Calculations on rhombohedral NdMgAg₂ in R3̄m with r2SCAN yield an atomic volume of 22.6 A^3/atom.